First-principles data

Within r2SCAN+rVV10, La-substituted rutile TiO2 (16-f.u. supercell, 2 La_Ti, 1 oxygen vacancy) (space group P1, lowest-energy configuration sampled, fully relaxed at zero pressure, a ≤ b in the parent rutile frame) (remark: not checked against measurements; the rutile cell is partly reconstructed; the rutile cell can't hold a distortion that may lower it; another form of the cell is lower in this method; the cell is polar, so this may be a frozen ferroelectric's response; undoped rutile TiO2 comes out much too soft; includes local shifts around the defects) is found to have an ionic contribution to the polarization based on formal charges of 8.9 μC/cm2.
a (001) superlattice of anatase TiO2 and SiO2 (5 and 1 cation planes in turn, stress-free, space group I-4m2, the ideal anatase cell's axes a ≤ b) was studied in r2SCAN+rVV10 (remark: not checked against measurements; functionals give different space groups), where its ionic contribution to the polarization based on formal charges equals 0.0 μC/cm2.
the 8-formula-unit CaTiO3 perovskite supercell with 4 Na substituted for Ca and 4 Ta for Ti (P1, one SQS, σ_ij = 0, pseudocubic frame with a ≤ b ≤ c) was studied in LDA (remark: not checked against measurements; the perovskite cell's tilts and polarity may come from its cation order; the cell is polar, so this may be a frozen ferroelectric's response; includes local shifts around the defects), where its ionic contribution to the polarization based on formal charges equals 8.8 μC/cm2.
rutile-phase TiO2 containing 1 In in place of Ti and 1 F in place of O per 16 formula units (lowest-energy configuration found, relaxed to zero stress, space group Cm, parent rutile axes with a ≤ b) was studied in LDA (remark: not checked against measurements; functionals disagree on how polar it is; the cell is polar, so this may be a frozen ferroelectric's response; undoped rutile TiO2 comes out much too soft; includes local shifts around the defects), where its ionic contribution to the polarization based on formal charges equals 4.6 μC/cm2.
(V + N)-doped rutile TiO2 (16-f.u. cell, 1 Ti replaced with V, 1 O replaced with N) (lowest-energy configuration found, relaxed to zero stress, space group Cm, parent rutile axes with a ≤ b) was studied in r2SCAN+rVV10 (remark: not checked against measurements; the cell is polar, so this may be a frozen ferroelectric's response; undoped rutile TiO2 comes out much too soft; includes local shifts around the defects), where its ionic contribution to the polarization based on formal charges equals 11.9 μC/cm2.
the 8-formula-unit SrZrO3 perovskite supercell with 1 Nb substituted for Zr and 1 N for O (most stable configuration found, fully relaxed, P1 symmetry, pseudocubic a ≤ b ≤ c) was studied in r2SCAN+rVV10 (remark: not checked against measurements; the cell is polar, so this may be a frozen ferroelectric's response; includes local shifts around the defects), where its ionic contribution to the polarization based on formal charges equals 5.0 μC/cm2.
Within LDA, a superlattice of alternating (001) layers of perovskite BaTiO3 and BaZrO3 (1/1 layers, relaxed at zero stress, Pmc2₁, referred to pseudocubic axes, a ≤ b) (remark: not checked against measurements; the cell is polar, so this may be a frozen ferroelectric's response) is found to have an ionic contribution to the polarization based on formal charges of 17.5 μC/cm2.
rutile TiO2 with 4 V for Ti and 1 Ti vacancy in 12 formula units (lowest arrangement found, stress-free, space group P1, the ideal rutile cell's axes a ≤ b) was studied in LDA (remark: not checked against measurements; the cell is polar, so this may be a frozen ferroelectric's response; undoped rutile TiO2 comes out much too soft; includes local shifts around the defects), where its ionic contribution to the polarization based on formal charges equals 21.3 μC/cm2.
Within LDA, the 8-formula-unit SrTiO3 perovskite supercell with 4 Ca substituted for Sr and 4 Zr for Ti (P1, one SQS, σ_ij = 0, pseudocubic frame with a ≤ b ≤ c) (remark: not checked against measurements; the perovskite cell's tilts and polarity may come from its cation order; the cell is polar, so this may be a frozen ferroelectric's response; omits the quantum motion that keeps real SrTiO3 non-polar; includes local shifts around the defects) is found to have an ionic contribution to the polarization based on formal charges of 6.2 μC/cm2.
Within r2SCAN+rVV10, perovskite BaTiO3 with 1 Bi for Ba and 1 Sc for Ti in 8 formula units (one quasi-random cell, stress-free, space group R3m, pseudocubic axes a ≤ b ≤ c) (remark: not checked against measurements; the cell is polar, so this may be a frozen ferroelectric's response; includes local shifts around the defects) is found to have an ionic contribution to the polarization based on formal charges of 29.0 μC/cm2.
Within PBEsol, RP Ca5Ti4O13 (orthorhombic Cmc2_1, stress-free, axes of the undistorted Ruddlesden-Popper cell, a ≤ b) (remark: not checked against measurements; the cell is polar, so this may be a frozen ferroelectric's response) is found to have an ionic contribution to the polarization based on formal charges of 7.1 μC/cm2.